First-principles data

amorphous form of InGaZnO4, O atom (neighbours Ga at 1.85 Å (which has 4 O), Zn at 2.01 Å (4 O), Ga at 2.09 Å (5 O), Zn at 2.21 Å (5 O); 3.75 Å from the defect) at an O vacancy (charge 0; the missing O was bonded to 2 In and 1 Zn; nearest metals In at 1.8 Å, In at 1.8 Å, Zn at 2.9 Å, Zn at 3.4 Å and Ga at 3.6 Å)
functional: HSE06 on r2SCAN geometries
remark: such values missed their lab check; a learned potential made the glass
¹⁷O quadrupole coupling C_Q (eQV_zz/h): -4.51 MHz
asymmetry parameter η of the electric field gradient tensor: 0.61

amorphous In-Ga-Zn oxide (In:Ga:Zn = 5:1:3), O atom (bonded to 3 In and 1 Zn; 3.42 Å from the defect) at an O vacancy holding one H (charge -1; as H on metal; the missing O was bonded to 3 In and 1 Zn; nearest metals In at 1.7 Å, Zn at 2.1 Å, In at 2.5 Å, In at 2.6 Å and In at 3.4 Å)
functional: DFT-r2SCAN
remark: such values missed their lab check; a learned potential made the glass; it may ionize in a larger cell; metals trap two of the electrons, and in HSE06 such forms are almost never as stable as charge +1; the sign means little, as η is near 1
¹⁷O quadrupole coupling C_Q (eQV_zz/h): -1.72 MHz
asymmetry parameter η of the electric field gradient tensor: 0.99

a-In-Zn-O (cation ratio In:Zn = 1:2), O atom (bonded to 1 In and 3 Zn; 2.83 Å from the defect) at an O vacancy holding one H (charge +1; as H on metal; the missing O was bonded to 2 In and 2 Zn; nearest metals Zn at 2.0 Å, Zn at 2.1 Å, In at 2.1 Å, In at 2.4 Å and Zn at 3.4 Å)
functional: LAK on r2SCAN geometries
remark: such values missed their lab check; a learned potential made the glass
¹⁷O quadrupole coupling C_Q (eQV_zz/h): -3.98 MHz

amorphous mixed oxide of indium, gallium and zinc in the atomic proportions 1:2:1, O atom (bonded to 1 In, 1 Ga and 2 Zn at 1.86 to 2.49 Å), melt-quench model no. 1, without defects
functional: DFT-r2SCAN
remark: such values missed their lab check; a learned potential made the glass
¹⁷O quadrupole coupling C_Q (eQV_zz/h): -4.13 MHz
asymmetry parameter η of the electric field gradient tensor: 0.37